crystal  case  functional  remark  energy of the molecule beside the bond before it reacts (relative to the free gas and the empty glass) [eV]
GeSe with an amorphous structure  reaction Ge-Se + HF → Ge-F + H-Se of one molecule with one Ge-Se bond, site selected for a low-lying product state, Ge–Se distance 2.4 Å, first shell of 4 Se for the attacked Ge and 2 Ge for the leaving Se, Ge–Se–Ge = 94°  PBE0-D3(BJ) on r²SCAN+rVV10 geometries  not checked against measurements; a learned potential made the glass  -0.11